chalcopyrite silver gallium selenide, temperature: 300, mass of: Ag, mass: 63.5
functional: Boltzmann equation in r²SCAN, with Ag's mass set to 63.5
Tr(κ_ph)/3 at T = 300 K from the phonon Boltzmann equation at the r2SCAN level, with one atomic species assigned a different mass: 1.11 W/m·K
r2SCAN Boltzmann-transport lattice thermal conductivity κ_l along the best-conducting direction at 300 K after mass substitution on one element: 1.16 W/m·K
minimum over directions of the lattice thermal conductivity κ_l at 300 K from r2SCAN Boltzmann transport with mass substitution on one element: 1.01 W/m·K
lattice thermal conductivity anisotropy κ_max/κ_min at 300 K with one element's mass changed (BTE, r2SCAN): 1.14
direction-averaged κ_L at 300 K without isotope scattering (r2SCAN phonon BTE, modified atomic mass for one element): 1.12 W/m·K
mean fractional linewidth ⟨Γ/ω⟩ at T = 300 K from the phonon BTE (r2SCAN, one element assigned a different mass): 5.20 %

CuGaSTe (Cc, no. 9), temperature: 300, mass of: Te, mass: 32.1
functional: Boltzmann equation in r²SCAN, with Te's mass set to 32.1
Tr(κ_ph)/3 at T = 300 K from the phonon Boltzmann equation at the r2SCAN level, with one atomic species assigned a different mass: 8.81 W/m·K
r2SCAN Boltzmann-transport lattice thermal conductivity κ_l along the best-conducting direction at 300 K after mass substitution on one element: 9.60 W/m·K
minimum over directions of the lattice thermal conductivity κ_l at 300 K from r2SCAN Boltzmann transport with mass substitution on one element: 8.07 W/m·K
lattice thermal conductivity anisotropy κ_max/κ_min at 300 K with one element's mass changed (BTE, r2SCAN): 1.19
direction-averaged κ_L at 300 K without isotope scattering (r2SCAN phonon BTE, modified atomic mass for one element): 8.87 W/m·K
mean fractional linewidth ⟨Γ/ω⟩ at T = 300 K from the phonon BTE (r2SCAN, one element assigned a different mass): 2.06 %

AsBeGeP (Cc, no. 9), temperature: 300, mass of: As, mass: 31.0
functional: Boltzmann equation in r²SCAN, with As's mass set to 31
Tr(κ_ph)/3 at T = 300 K from the phonon Boltzmann equation at the r2SCAN level, with one atomic species assigned a different mass: 51.10 W/m·K
r2SCAN Boltzmann-transport lattice thermal conductivity κ_l along the best-conducting direction at 300 K after mass substitution on one element: 52.13 W/m·K
minimum over directions of the lattice thermal conductivity κ_l at 300 K from r2SCAN Boltzmann transport with mass substitution on one element: 49.65 W/m·K
lattice thermal conductivity anisotropy κ_max/κ_min at 300 K with one element's mass changed (BTE, r2SCAN): 1.05
direction-averaged κ_L at 300 K without isotope scattering (r2SCAN phonon BTE, modified atomic mass for one element): 61.44 W/m·K
mean fractional linewidth ⟨Γ/ω⟩ at T = 300 K from the phonon BTE (r2SCAN, one element assigned a different mass): 0.23 %

In₄O₉Sc₂ (P-3c1, no. 165), temperature: 300, mass of: Sc, mass: 114.8
functional: Boltzmann equation in r²SCAN, with Sc's mass set to 114.8
Tr(κ_ph)/3 at T = 300 K from the phonon Boltzmann equation at the r2SCAN level, with one atomic species assigned a different mass: 13.04 W/m·K
r2SCAN Boltzmann-transport lattice thermal conductivity κ_l along the best-conducting direction at 300 K after mass substitution on one element: 13.37 W/m·K
minimum over directions of the lattice thermal conductivity κ_l at 300 K from r2SCAN Boltzmann transport with mass substitution on one element: 12.88 W/m·K
lattice thermal conductivity anisotropy κ_max/κ_min at 300 K with one element's mass changed (BTE, r2SCAN): 1.04
direction-averaged κ_L at 300 K without isotope scattering (r2SCAN phonon BTE, modified atomic mass for one element): 13.12 W/m·K
mean fractional linewidth ⟨Γ/ω⟩ at T = 300 K from the phonon BTE (r2SCAN, one element assigned a different mass): 1.96 %